DFT results

When the reaction Mo(CH2CHCH2)Cp(CO)2* → MoCp(CO)2* + CH2CHCH2* on Mo(321) precovered with 10.8 NH per nm² (1.67 nm² cell) is calculated with harmonic transition-state theory on optB88-vdW//rev-vdW-DF2 (remark: the same calculation in rev-vdW-DF2 missed its lab check on clean surfaces' barriers; an adsorbed state may be short-lived; it may split as it lands; only an estimate, as no saddle converged; may be too fast, as any rise to the separated fragments isn't counted), the log10 k_f(200 °C) in s⁻¹ is -0.2, the log10 k_f(300 °C) in s⁻¹ is 1.9 and the log10 k_f(400 °C) in s⁻¹ is 3.4.
When an F atom (in C5HF6O2; bonded to C; one of 6 alike) of reacted hexafluoroacetylacetone (enol) (split into C5HF6O2 (on Cu) and H (on O)) on clean (111) surface of Cu2O (coverage 0.81 per nm²) is calculated with HSE06 ΔSCF on r2SCAN+rVV10 geometries (remark: its lab check passed, but had no case like this; another termination may be more stable; the surface is metastable, as it has a lower form; includes a rearrangement of the slab; other products may be lower; less sure, as electrons probably drifted into a level that the hole pulls down), the F 1s core-level binding energy (CLBE, from the surface's pre-adsorption vacuum level, aligned to one measured peak) is 693.25 eV.
We ran r2SCAN+rVV10 on the band of the O-H stretch of hydrogen-bonded OH bonded to Ga and In (one mode per cell) at the reacting site after the step O-AlCl2* + H2O → O-AlCl(OH)* + HCl (earlier: AlCl3 monomer binds at O-H and loses Cl as HCl) on amorphous InGaZnO4 surface with 6.9 OH groups per nm² (1.2 nm² cell) (remark: not checked against measurements; one small patch, and a learned potential made the glass; noisy force constants; the product may have lower forms) and found that its absolute IR intensity A per cell (E-field perpendicular to the surface) is 14 km/mol.
We ran harmonic transition-state theory on r2SCAN+rVV10//rev-vdW-DF2 on the reaction Cu(hfac)(cod)* + O* → Cu(cyclo[CH2CH2CHCHCH2CHCHCH])(hfac)* + OH* on Cu(111) (cod: 1,5-cyclooctadiene, hfac: hexafluoroacetylacetonate) (remark: the same calculation in rev-vdW-DF2 missed its lab check on barriers; a lower minimum lies just before the saddle) and found that its log10 of the forward rate coefficient in s⁻¹ per surface site at 200 °C, for unit coverages of the reactants is 9.5, its log10 of the forward rate coefficient in s⁻¹ per surface site at 300 °C, for unit coverages of the reactants is 10.0 and its log10 of the forward rate coefficient in s⁻¹ per surface site at 400 °C, for unit coverages of the reactants is 10.5.